DFT results

At the DFT-LDA level, the AlTaO4(100) surface in C2/m (5.8 Å film) shows a CBM depth below vacuum of 3.69 eV. According to r2SCAN+D4, a sheet of α-HgI2 in P42/nmc (2 layers) has an ionization potential of 6.30 eV. According to MACE-MPA-0 (machine-learned potential), Hf2Zr2CN3 in R3m has a Voigt–Reuss–Hill shear modulus of 153.7 GPa, a Hill-averaged Young's modulus of 386.1 GPa, a C11 of 465.2 GPa, a C12 of 160.0 GPa, a C13 of 172.8 GPa and a C33 of 435.5 GPa. According to rev-vdW-DF2, the (010) surface of GeSnO4 in Cmmm (6.6 Å film) has an ionization potential of 7.88 eV. Experimentally, ScAlO3 (perovskite, Pnma) has a density of 4.28 g/cm³. According to DFT (PBE), ScAlO3 in R3c has a cell parameter a of 5.103 Å, a c of 13.31 Å, a calculated density of 3.980 g/cc, an average nearest-neighbor distance of 1.926 Å and a minimum interatomic distance of 1.890 Å. According to WC, the (001) surface of TiAu2 in I4/mmm (4.2 Å film) has an electronic density of states near the Fermi level (within about 0.2 eV) of 1.300 states/eV per atom, a degree of spin polarisation around E_F of 7.71 % and a largest local spin magnetic moment μ_spin of 0.322 Bohr magnetons. According to HSE06+D3(BJ)-ATM, Cs2TiBrI5 in I4mm has a calculated bandgap of 1.62 eV. At the DFT-LDA level, the (100) surface of InAl2AsSb2 in I-4m2 (4.3 Å film) shows a CBM depth below vacuum of 4.12 eV.